Simulation summary

bare Cu(111) versus amorphous SiO2 with 4.1 OH per nm², initial uptake of RuO4 after the inhibitor pyrrole (100 Pa; a layer with a one-molecule gap in each cell wherever it stays), precursor at 10 Pa
functional: transition-state theory on r2SCAN+rVV10 (no better than guessing on published processes)
remark: this method missed its lab check on sticking probabilities; first steps on ideal surfaces, not a film's selectivity; one patch of a glass that a learned potential made; the limits are for a further step that takes 1 s or no time; the slab has a lower form; this approach missed its lab check on selectivity; uptake on Cu(111) is rough; uptake on SiO2 is rough
lower bound on the orders of magnitude by which uptake is faster on Cu(111) than on SiO2 at 150 °C: 11.3
lower bound on the orders of magnitude by which uptake is faster on Cu(111) than on SiO2 at 250 °C: 10.0
lower bound on the orders of magnitude by which uptake is faster on Cu(111) than on SiO2 at 350 °C: 9.1
maximum log10 ratio of uptake rates, Cu(111) over SiO2, at 150 °C (upper bound): 23.4
maximum log10 ratio of uptake rates, Cu(111) over SiO2, at 250 °C (upper bound): 22.0
maximum log10 ratio of uptake rates, Cu(111) over SiO2, at 350 °C (upper bound): 21.1